SrMgLaIn (space group No. 99) by SevenNet-0 (machine-learned potential) -> C$_{44}$ 15.44 GPa, Poisson's ratio (Hill) 0.356, speed of sound (longitudinal, polycrystalline) 3.171 km s⁻¹, polycrystalline transverse sound velocity 1.498 km s⁻¹, Θ$_{D}$ (elastic) 156.7 K
Zr$_{3}$NbCu$_{2}$ (space group No. 123), (110) facet, 9.3 Å thick film by HSE12s -> work function 3.8 eV
Li$_{2}$BiSbTe$_{4}$ (space group No. 10), neutral Sb antisite on the Bi site, 32-atom supercell, referenced to the pure elements by PET-MAD-S 1.6 (machine-learned potential) -> defect formation enthalpy ΔH$_{f}$ 0.4 eV
MoSi2-type Au2Al (space group I4/mmm), Ge substituting for Al, 1 in 16 by MS-B86bl -> near-Fermi-level density of states (DOS, window half-width ≈ 0.4 eV) 0.242 states/eV per atom
BaMoSbO$_{6}$ (space group No. 149), (11$\bar{2}$0) facet, 8.1 Å thick film by HSE06 hybrid DFT -> near-Fermi-level density of states (DOS, window half-width ≈ 0.2 eV) 0.192 states/eV per atom
Sr2Ag (space group C2/m) by PET-OMAD-S (machine-learned potential) -> volume 38 Å³/atom
CaPS$_{3}$ (space group No. 148), neutral P antisite on the S site, 40 atoms per supercell by r²SCAN+D3(BJ) -> mean outward displacement of first-shell atoms from the defect site 0.038 Å, largest displacement of a host atom 0.127 Å
ordered Cd$_{0.6}$Hg$_{0.4}$Se$_{0.4}$Te$_{0.6}$ (space group No. 8), neutral Cd-site vacancy (next to 1 Se and 3 Te), 30 atoms per supercell by MS-B86bl -> theoretical maximum gap around the Fermi energy 0.259 eV, theoretical highest occupied to lowest unoccupied eigenvalue gap 0.000 eV
Hf$_{3}$Zr$_{2}$CN$_{4}$ (space group No. 12) by HSE06 hybrid DFT -> near-Fermi-level density of states (DOS, window half-width ≈ 0.4 eV) 0.238 states/eV per atom
Sn$_{6}$GeO$_{8}$ (space group No. 186), neutral O-site vacancy (site 1 of 4), 30 atoms per supercell by r²SCANh -> theoretical maximum gap around the Fermi energy 1.677 eV, theoretical highest occupied to lowest unoccupied eigenvalue gap 1.677 eV
TaMnTe$_{2}$, 2D form by DFT (PBEsol) -> work function 4.3 eV
Co$_{3}$Al$_{4}$ (space group No. 12) by HSE06 hybrid DFT -> theoretical VBM–CBM gap 0.0 eV